First-principles data

α-cristobalite SiO₂(101) surface with 4.9 single silanol groups per nm², band of the bend of OH bonded to Si (one mode per cell) at the reacting site after the step O-SiMe3* + InMe3 → O-InMe2* + SiMe4 (earlier: SiMe3(NMe2) binds at O-H and loses NMe2 as HNMe2), 1.6 nm² per periodic cell by DFT-PBEsol (remark: not checked against measurements; another conformer than in r2SCAN+rVV10; the product may have lower forms) -> infrared intensity (per cell, field normal to the surface) 40 km/mol